Calculated properties

clean (111) facet of Cu, reaction [C4H3S]* + Ru(tmm)(CO)3 → [C4H3S]Ru(tmm)(CO)2* + CO (Ru(tmm)(CO)3 = tricarbonyl(trimethylenemethane)ruthenium) at a full inhibitor layer of thiophene (bound by thiophene → C4H3S* + ½ H2; 4.7 per nm²), less one molecule per cell,, simulation cell cross-section 1.48 nm² by rev-vdW-DF2//r2SCAN+rVV10 (remark: not checked against measurements) -> reaction energy before product desorption, relative to the separated reactants 0.88 eV
clean (0001) facet of Ru, reaction Hf(NMe2)4 → C8H23HfN4* + H* (by C-H scission; Hf(NMe2)4 = tetrakis(dimethylamido)hafnium) at a full inhibitor layer of (diethylamino)trimethylsilane (bound by SiMe3(NEt2) → SiC7H18N* + ½ H2; 1.9 per nm²), less one molecule per cell,, simulation cell cross-section 1.57 nm² by r2SCAN+rVV10 (remark: not checked against measurements; an unconfirmed saddle) -> saddle-point energy relative to the isolated reactants -2.95 eV, Ea from the adsorbed state 0.43 eV, shift of the transition-state energy by the inhibitor, inhibited less uninhibited surface, each at its best site 0.62 eV